Calculations on the product complex of the gas-phase ligand exchange W((CH3)3CN)2(N(CH3)2)2 + BH3 → WH((CH3)3CN)2(N(CH3)2) + BH2N(CH3)2 (singlet spin state) with ωB97X-D3(BJ) yield a r(B–N) for the bond made in the reaction of 1.58 Å and a Mayer bond order of the B–N bond formed in the reaction of 0.76.
With ωB97X-D3(BJ), we obtain for an intermediate of the gas-phase ligand exchange Hf(N(CH3)2)4 + BCl3 → Hf(N(CH3)2)3Cl + BCl2N(CH3)2 (singlet, with both the old and the new bonds) a r(B–N) for the bond made in the reaction of 1.53 Å and a Mayer bond order of the B–N bond formed in the reaction of 0.96.
Calculations on the fourth intermediate in the aqueous cleavage of the B-N bond of B(NH2)2-NHB(NH2)2 (a cluster model of boron nitride) by HF with H3O⁺ (3 further explicit waters, etchant at 1 mol/L, its parts already together, associative path; at this point: adduct) with B3LYP-D4/C-PCM yield a distance between the central B and the leaving N of 1.592 Å, a d(B–F) of the new bond of 1.428 Å and an angle between the newly formed bond and the leaving-group bond of 106 °.
With B3LYP-D4/C-PCM, we obtain for the first intermediate in the aqueous cleavage of the B-N bond of B(NH2)2-NHB(NH2)2 (a cluster model of boron nitride) by HF2⁻ (3 further explicit waters, etchant at 1 mol/L, associative path; at this point: adduct) a distance between the central B and the leaving N of 1.498 Å, a d(B–F) of the new bond of 1.468 Å and an angle between the newly formed bond and the leaving-group bond of 111 °.
Calculations on the first intermediate in the aqueous cleavage of the B-N bond of B(NH2)2-NHB(NH2)2 (a cluster model of boron nitride) by acid hydrolysis with H3O⁺ (3 further explicit waters, etchant at 1 mol/L, associative path; at this point: adduct) with B3LYP-D4/C-PCM yield a distance between the central B and the leaving N of 1.492 Å, a d(B–O) of the new bond of 1.583 Å and an angle between the newly formed bond and the leaving-group bond of 112 °.